First-principles data

DFT (PBEsol) gives Ti2Ta5 (No. 139) a volume of 17.3 Å³ per atom.
SevenNet-0 (machine-learned potential) predicts that SnSi2Ge3 (No. 36) has a volume of 24.2 Å³ per atom.